Mn3Rh2Se8 (C2/m), substitutional Ir impurity at the Rh site (Ir(Rh)), 1 out of 4
functional: HSE
remark: not the ground state
net spin moment of the cell: 22 μB
largest spin moment on one atom: 4.575 μB

montroydite (mercuric oxide), substitutional Au impurity at the Hg site (Au(Hg)), 1 out of 16
functional: HSE06+D3(BJ)
calculated widest gap near the Fermi level: 1.423 eV
calculated gap between filled and empty levels: 1.423 eV
net spin moment of the cell: 1 μB
largest spin moment on one atom: 0.424 μB
measured: undoped HgO (Pnma): band gap 2.21 eV (300 K)

KLaTi2O6 (P4/mmm), substitutional N impurity at the O site (N(O)) (site 3 of 3), 1 out of 24
functional: GGA-PBEsol
net spin moment of the cell: 1 μB
largest spin moment on one atom: 0.207 μB

RuIr4 (R-3m)
functional: r²SCAN
density of states within about 0.2 eV of the Fermi level: 0.868 states/eV per atom